Li$_{2}$Co$_{2}$(PO$_{4}$)(P$_{2}$O$_{7}$) (#8), element: Li
functional: r²SCAN+U
mean binding energy of the Li: 4.89 eV per atom
mean voltage for removing all the Li: 4.89 V
swelling with the Li, against the emptied crystal: 0.7 %
energy above rivals with all the Li removed: 89 meV per atom
mean voltage of taking out all its Li: 4.89 V